Calculated properties

O vacancy with added H and F near the interface of amorphous Al2O3 on β-Ga2O3(-201), distance from interface 1 into the amorphous Al₂O₃: 1.1 Å by r2SCAN (remark: one site in one model; a lower structure may be missing; its depth differs with its charge; not checked against measurements) -> E_b relative to isolated H and F atoms (positive if bound), charge state q = +2 before and after binding 9.54 eV, binding energy (positive if bound) relative to a free H atom and a free F atom (Fermi level at the VBM of β-Ga2O3) 9.54 eV, binding energy (positive if bound) relative to a free H atom and a free F atom (Fermi level at mid-gap of β-Ga2O3) 9.54 eV